Relaxed structures from a DFT study of In on Ga's site next to a vacancy of Ga in Ga2O3 (C2/m); on the Ga site with 4 O at a mean 1.84 Å and the Ga site with 6 O at a mean 2.00 Å

They can include metastable forms, forms that only their symmetry keeps from distorting, and reference structures, such as a clean host or a free molecule. Many lattices were held, and may come from another functional. Learned potentials proposed many of the starting structures, and made any amorphous part.

A supercell with the defect (66 Ga, 1 In and 102 O atoms, charge -2, net moment 1 μB), relaxed in HSE06:
169
Lattice="-3.3507 -4.5598 -11.2842 -1.3888 -12.1593 5.641 -10.8679 6.0797 -5.6454" pbc="T T T"
Ga -13.568 -1.525 -15.266
Ga -13.566 1.493 -15.256
O -13.069 -4.553 -13.531
O -13.076 -1.524 -13.5
O -13.093 1.471 -13.489
Ga -10.167 -3.005 -12.946
Ga -10.162 0.08 -12.94
O -9.194 -4.523 -12.654
O -9.204 -1.469 -12.66
Ga -13.395 -6.083 -12.413
Ga -13.406 -3.042 -12.36
Ga -13.395 -0.021 -12.307
O -11.563 -6.087 -11.742
O -11.531 -3.018 -11.672
O -5.365 -4.497 -11.626
O -11.498 0.005 -11.644
O -13.598 -7.604 -10.962
O -7.356 -6.082 -11.044
O -13.589 -4.547 -10.973
O -7.451 -3.031 -10.913
O -13.57 -1.513 -10.915
Ga -11.735 -7.601 -10.276
Ga -11.731 -4.541 -10.284
Ga -11.684 -10.611 -10.207
Ga -5.68 -6.083 -10.196
Ga -5.572 -3.055 -10.243
Ga -11.66 -1.538 -10.214
Ga -11.636 1.521 -10.247
O -9.878 -7.575 -9.852
O -3.695 -6.095 -9.922
O -9.874 -4.577 -9.853
O -9.748 -1.562 -9.91
O -9.728 1.541 -9.904
Ga -8.788 -8.997 -9.626
Ga -8.79 -3.149 -9.626
Ga -8.788 -0.017 -9.631
O -11.912 -6.071 -9.15
O -12.011 -12.139 -9.074
O -12.063 -9.105 -9.072
O -5.868 -7.633 -9.063
O -12.057 -3.04 -9.073
O -5.884 -1.521 -9.1
O -11.981 -0.009 -9.082
O -11.993 3.001 -9.055
O -5.875 -4.548 -9.046
Ga -10.05 -6.072 -8.662
O -8.281 -9.111 -7.858
O -8.348 -6.083 -7.891
O -8.276 -3.054 -7.86
O -8.317 -0.032 -7.857
O -8.35 -12.137 -7.847
Ga -5.435 -13.68 -7.296
Ga -5.444 -10.647 -7.323
Ga -11.56 -8.95 -7.309
Ga -5.417 -7.608 -7.3
Ga -5.402 -4.564 -7.287
Ga -11.556 -3.208 -7.312
Ga -5.458 -1.532 -7.32
Ga -11.545 -0.081 -7.306
Ga -11.545 2.984 -7.284
O -4.447 -12.16 -7.008
O -10.589 -10.538 -7.033
O -4.444 -9.136 -7.02
O -10.501 -7.454 -7.019
O -4.436 -6.093 -6.996
O -10.497 -4.704 -7.019
O -4.435 -3.032 -7.017
O -10.579 -1.621 -7.032
O -10.557 1.455 -7.012
O -10.573 4.539 -7.028
Ga -8.681 -13.673 -6.681
Ga -8.684 -10.61 -6.696
Ga -8.555 -7.586 -6.706
Ga -8.547 -4.577 -6.708
Ga -2.513 -3.089 -6.679
Ga -8.673 -1.56 -6.702
Ga -8.659 1.489 -6.713
O -6.775 -13.656 -6.012
O -6.77 -10.644 -6.014
O -12.892 -9.141 -6.017
O -6.737 -7.6 -5.991
O -6.731 -4.561 -5.986
O -6.778 -1.524 -6.008
O -6.791 1.539 -6.012
O -12.768 -6.086 -5.783
Ga -10.81 -6.089 -5.532
O -8.845 -6.079 -5.363
O -8.836 -12.151 -5.288
O -8.811 -9.112 -5.278
O -2.696 -4.583 -5.258
O -8.803 -3.05 -5.281
O -2.686 -1.616 -5.252
O -8.82 -0.016 -5.293
O -8.844 3.04 -5.257
Ga -6.942 -12.155 -4.607
Ga -6.948 -9.11 -4.596
Ga -7.033 -6.068 -4.553
Ga -6.939 -3.027 -4.579
Ga -6.934 0.001 -4.598
Ga -6.944 3.054 -4.581
Ga -13.091 -7.6 -4.5
O -5.045 -15.215 -4.304
O -5.044 -9.086 -4.301
O -11.179 -7.558 -4.332
O -5.067 -6.057 -4.258
O -11.189 -4.627 -4.338
O -5.038 -3.036 -4.286
O -11.128 -1.582 -4.277
O -5.016 0.028 -4.313
O -11.148 1.488 -4.279
O -5.014 -12.15 -4.247
Ga -4.061 -13.708 -4.019
Ga -4.05 -10.597 -4.035
Ga -10.169 -9.026 -3.99
Ga -4.062 -7.564 -3.984
Ga -4.053 -4.551 -3.967
Ga -10.17 -3.168 -4.019
Ga -4.054 -1.511 -4.003
Ga -10.171 -0.043 -4.015
O -7.281 -10.631 -3.449
O -7.286 -7.602 -3.423
O -7.294 -4.541 -3.422
O -7.244 -1.501 -3.427
O -7.267 1.532 -3.442
O -3.524 -13.833 -2.292
O -3.542 -10.474 -2.294
O -3.575 -1.511 -2.264
O -9.736 -9.124 -2.201
O -3.616 -7.54 -2.21
O -3.606 -4.529 -2.193
O -9.743 -3.074 -2.24
O -3.625 1.531 -2.184
O -9.643 -6.106 -2.142
Ga -6.84 -10.631 -1.671
Ga -6.824 -7.595 -1.654
Ga -6.823 -4.544 -1.656
Ga -6.793 -1.502 -1.633
O -5.894 -12.161 -1.415
O -5.844 -9.116 -1.373
O -5.854 -6.07 -1.36
O -11.959 -4.571 -1.405
O -5.844 -3.04 -1.362
In -3.782 -12.154 -1.099
Ga -3.913 -9.056 -1.045
Ga -10.087 -7.653 -0.99
Ga -3.934 -6.035 -1.034
Ga -10.09 -4.537 -1.033
Ga -3.918 -2.976 -1.012
Ga -3.926 -0.047 -1.007
O -2.031 -9.109 -0.379
O -8.18 -7.582 -0.369
O -2.021 -6.103 -0.373
O -8.203 -4.594 -0.394
O -1.994 -3.118 -0.363
O -4.087 -10.54 0.406
O -4.091 -7.573 0.364
O -10.245 -6.091 0.39
O -4.091 -4.562 0.374
Ga -2.167 -7.618 1.018
Ga -2.194 -4.565 1.03
Ga -2.23 -10.656 1.138
O -6.424 -9.077 1.37
O -6.414 -6.015 1.374
Ga -5.439 -10.604 1.683
Ga -5.437 -7.542 1.657
O -2.543 -9.101 2.224
O -2.51 -6.101 2.186
O -2.666 -12.166 2.298
Ga -2.097 -12.177 4.016
